Computed values

At the rVV10 level, CoS26 (P1) shows a cell length a of 8.651 Å, a length of lattice vector b of 8.663 Å and a c-axis length of 8.753 Å.
At the DFT-r2SCAN level, S substituting for P (4-fold site) in Ca2Pt7GaP3 (F222) (1 in 12) shows a cell length a of 5.661 Å, a length of lattice vector b of 5.664 Å, a c-axis length of 27.22 Å, an average distance from the impurity site to the 4 nearest atoms of 2.383 Å and a relative change in volume per atom of 0.192 %.
At the DFT-r2SCAN level, monoclinic ordered Cd0.8Zn0.2Te (No. 8) shows a cell length a of 15.16 Å, a length of lattice vector b of 4.565 Å and a c-axis length of 11.21 Å.
At the DFT-r2SCAN level, trigonal TaHfSi2C4 (No. 156) shows a cell length a of 3.271 Å, a c-axis length of 10.93 Å, a calculated density of 7.604 g/cc, an average nearest-neighbor distance ⟨dNN⟩ of 1.968 Å and a shortest interatomic distance of 1.881 Å.
According to DFT-r2SCAN, a Si-on-Ge substitution (SiGe) (next to 1 Ni, 3 Ru and 5 Ti) in orthorhombic Ti2RuNiGe2 (titanium ruthenium nickel germanide) (No. 31) (1 in 8) has a cell length a of 3.809 Å, a length of lattice vector b of 6.283 Å, a c-axis length of 7.226 Å, an average distance from the impurity site to the 9 nearest atoms of 2.522 Å and a relative change in volume per atom of -0.719 %.
According to DFT-r2SCAN, tetragonal Mg-Y compound Mg2Y (No. 141) has a cell length a of 4.759 Å, a c-axis length of 27.86 Å, a calculated density of 2.896 g/cc, an average nearest-neighbor distance ⟨dNN⟩ of 3.260 Å and a shortest interatomic distance of 3.259 Å.
At the DFT-r2SCAN level, a Ti-on-Zr substitution (TiZr) in monoclinic Mg-Zr-Au compound MgZrAu6 (No. 12) (1 in 4) shows a cell length a of 9.108 Å, a length of lattice vector b of 4.186 Å, a c-axis length of 8.317 Å, an average distance from the impurity site to the 12 nearest atoms of 2.888 Å and a relative change in volume per atom of -0.987 %.
According to DFT-r2SCAN, a Zr-on-Sc substitution (ZrSc) (next to 6 Cl) in rhombohedral Sc7NiCl12 (scandium nickel chloride) (No. 148) (1 in 14) has a cell length a of 13.28 Å, a c-axis length of 9.035 Å, an average distance from the impurity site to the 6 nearest atoms of 2.631 Å and a relative change in volume per atom of -0.271 %.